Compound  Symmetry  Case  Functional  Remark  Result
the gas-phase reaction CoCp(CO) + Si(OH)(CH3)(OSiH3)2 → CoH(OSi(CH3)(OSiH3)2)Cp(CO)  -  second reactant: a molecular model of a silanol beside a methyl; surface modeled: a low-k organosilicate  r²SCAN-D4//ωB97X-D3(BJ)  not checked against measurements  activation enthalpy at 298 K relative to the separated reactants on the triplet surface 88.3 kJ/mol
amorphous oxide with a metal composition of In:Ga:Zn = 1:1:4  -  O atom (bonded to 1 In, 2 Ga and 1 Zn; 3.01 Å from the defect) at an O vacancy holding one H (charge +1; as H on metal; the missing O was bonded to 1 Ga and 3 Zn; nearest metals Ga at 1.7 Å, Zn at 1.9 Å, Zn at 2.5 Å, Zn at 2.6 Å and Zn at 3.2 Å)  r²SCAN  such values missed their lab check; a learned potential made the glass; includes a lasting rearrangement of the glass  ¹⁷O NMR quadrupolar coupling parameter C_Q 1.38 MHz; quadrupole asymmetry parameter η 0.86
α-cristobalite SiO₂(101) surface with 4.9 single silanol groups per nm²  -  F atom (bonded to Ta; F-Ta 1.84 Å) of intact adsorbed TaF5, coverage 0.61 × 10¹⁴ cm⁻²  r²SCAN ΔSCF on r²SCAN+rVV10 geometries  not checked against measurements  F 1s XPS peak shift on the binding-energy scale (zero at F bonded to Ta in gas-phase TaF₅, with its heavy neighbor 1.84 Å away) -1.15 eV; initial-state part of the F 1s shift (relative to F bonded to Ta in gaseous TaF5, 1.84 Å from its heavy neighbour) -0.43 eV; final-state (screening) part of the F 1s shift (relative to F bonded to Ta in gaseous TaF5, 1.84 Å from its heavy neighbour) -0.72 eV
vacuum-separated HfO₂ (111) slab containing 3 cation layers and constructed from the monoclinic structure (space group P21/c)  -  relaxed in-plane lattice parameters, as-cut surface areas, clean surfaces  r²SCAN+rVV10  not checked against measurements  average cation Bader charge in cation layer 1 from the surface (averaged over both surfaces) 2.62 e; average cation Bader charge in cation layer 2 from the surface (averaged over both surfaces) 2.65 e
vacuum-separated Hf₀.₅Zr₀.₅O₂ (011) slab containing 8 cation layers and constructed from the monoclinic structure (space group P21/c)  -  alternately stacked hafnium and zirconium planes, uncoated  r²SCAN+rVV10  not checked against measurements  surface stress fxx (x along the 5.11 Å cell edge, tensile > 0) -1.54 N/m; in-plane surface stress normal to the 5.11 Å lattice vector (positive = tensile) 2.04 N/m; absolute in-plane shear surface stress parallel to the 5.11 Å cell edge 0.28 N/m
gas-phase proton-transfer reaction SiHCl₃ + H₂O₂ → SiHCl₂OOH + HCl  -  -  transition-state theory with Eckart tunneling on r²SCAN-D4//ωB97X-D3(BJ)  the same calculation in ωB97M-V missed its lab check on rates  log₁₀ of the second-order rate constant (cm³ molecule⁻¹ s⁻¹) in the infinite-pressure limit at 100 °C -23.8; log₁₀ of the second-order rate constant (cm³ molecule⁻¹ s⁻¹) in the infinite-pressure limit at 200 °C -21.8; log₁₀ of the second-order rate constant (cm³ molecule⁻¹ s⁻¹) in the infinite-pressure limit at 300 °C -20.4; log₁₀ of the second-order rate constant (cm³ molecule⁻¹ s⁻¹) in the infinite-pressure limit at 400 °C -19.4
a-Si₃N₄ surface bearing 4.3 NH₂ groups and 4.3 NH groups per nm²  -  reaction [C2F3O2]* + Mo(CO)6 → [C2F3O2]Mo(CO)5* + CO at a full inhibitor layer of CF3COOH (bound by CF3COOH + NH2* → C2O2F3* + NH3; 3.4 per nm²), surface cell area 1.16 nm², p = 10 Pa  transition-state theory on ωB97M-V//r²SCAN+rVV10  not checked against measurements; its edge-sharing tetrahedra may be unusually reactive; one patch of a glass that a learned potential made; the slab has a lower form; with estimated vibrations  lg(r_net / s⁻¹) per site, competing pathways excluded, T = 150 °C -9.8; lg(r_net / s⁻¹) per site, competing pathways excluded, T = 250 °C -7.9; lg(r_net / s⁻¹) per site, competing pathways excluded, T = 350 °C -6.6
scandium-doped HfO₂ in the polar Pca2_1 phase, Sc on 6.25% of cation sites with compensating V_O on 1.56% of O sites  -  ε_biax = +3%, (111) film, one Hf₃₀Sc₂O₆₃ SQS, monodomain, axes: 1 long, 3 along P (P = 0 in fluorite)  r²SCAN+rVV10  -  clamped-ion elastic modulus C33 428 GPa
substitutional Zr on the Nb site at the 180° (112̄0) domain wall of LiNbO₃ (R3c)  -  Y-type domain wall, defect charge -1, position (0.5, 0.5, 0.5) referred to the paraelectric parent's rhombohedral cell, one defect per 82 Å² in the wall plane  HSE06 on r²SCAN+rVV10 geometries  not checked against measurements; uncorrected for its images' field, which can attract the wall  defect–domain-wall binding energy (positive = attractive) 0.109 eV; energy difference between the two domains (absolute value) 0.002 eV
B2 MgAu  -  Fuchs–Sondheimer p = 0, no grain-boundary scattering, averaged over orientations  PBEsol + a Boltzmann size-effect model  not checked against measurements; its bulk resistivity comes from a calculation that missed its lab check  295 K resistivity of a square nanowire, 5 nm × 5 nm cross-section 23.1 μΩ·cm; 295 K resistivity of a square nanowire, 10 nm × 10 nm cross-section 14.3 μΩ·cm; 295 K resistivity of a square nanowire, 20 nm × 20 nm cross-section 9.81 μΩ·cm; 295 K resistivity of a square nanowire, 50 nm × 50 nm cross-section 7.16 μΩ·cm
reaction RuI(CO)(g) + e⁻ → RuI⁺(g) + CO(g) + 2e⁻  -  -  ωB97M-V//ωB97X-D3(BJ)  not checked against measurements; a ground state's spin is unsure  thermochemical threshold at 0 K 9.56 eV
gas-phase dissociation CuCp(py)⁺ → Cu(py) + Cp⁺  -  py: pyridine  ωB97M-V//ωB97X-D3(BJ)  not checked against measurements; the double hybrid and the other functionals disagree  energy of dissociation at 0 K 5.14 eV
reaction of NH₃ with SiH₂(SiH₃)₂ in water to give SiH(NH₂)(SiH₃)₂ and H₂  -  1 M in pure H2O, no dissociation, no explicit solvent waters  DLPNO-CCSD(T)/CBS//B3LYP-D4 plus ωB97M-V/SMD solvation  checked against only a few measurements  ΔG at 25 °C -4.2 kJ/mol
Mo2N  I41/amd  Au migration by the interstitial mechanism  optB86b-vdW on r²SCAN geometries  not checked against measurements; the host's order may not be its lowest; the perfect host can distort, which makes this less sure; a lower, rearranged form of the interstitial may be missing; the whole cell distorts, so it may depend on the cell's size  barrier to migration parallel to the (001) plane 2.03 eV; migration energy for three-dimensional diffusion 2.15 eV; E_sol of Au at the highest saddle point (μ_Au = E_bulk) 7.50 eV
gaseous NbH2⁺  -  quintet, rearranged, cation of: niobium dihydride  ωB97M-V//ωB97X-D3(BJ)  -  E(triplet) − E(quintet) 0.50 eV
e + BOI → O + BI+ + 2e (dissociative ionization, gas phase)  -  -  r²SCAN-D4//ωB97X-D3(BJ)  not checked against measurements  thermochemical threshold at 0 K 17.54 eV